Calculated properties

Crystal, Symmetry, Method, Density of states within about 0.4 eV of the Fermi energy [states/eV per atom]
BaCuO₂SeSr, #139, LDA, 0.369
FrO₂Pd, #63, BEEF-vdW, 0.743